Calculations on InCu3 [Pm-3m] with GGA-PBEsol yield a lowest zone-center optical phonon frequency (negative if imaginary) of 113.4 cm^-1, an electron-phonon coupling constant λ of 0.310 and an average distance an electron travels between collisions at 300 K of 15.88 nm.
Calculations on H2SeCl [P1] (at 8 GPa) with rVV10 yield a lowest zone-center optical phonon frequency (negative if imaginary) of 16.40 cm^-1.
With HSE, we obtain for Y2SiS [P4/mmm] a lowest zone-center optical phonon frequency (negative if imaginary) of 111.1 cm^-1.
With HSEsol, we obtain for PbCo2Mn [Fm-3m] (remark: doubtful) a lowest zone-center optical phonon frequency (negative if imaginary) of 147.8 cm^-1.